According to PBEsol, WMoO6 (P21) has a mean nearest-neighbour (NN) distance of tungsten for a coordination number of 6 of 1.928 Å. At the LDA level, HfW2MoN4 (Pm) shows a mean nearest-neighbour (NN) distance of tungsten for a coordination number of 6 of 2.171 Å and a mean nearest-neighbour (NN) distance of hafnium for a coordination number of 6 of 2.199 Å. According to PBE+D3(BJ), NbW3S3Se5 (Pm) has a mean nearest-neighbour (NN) distance of tungsten for a coordination number of 6 of 2.492 Å.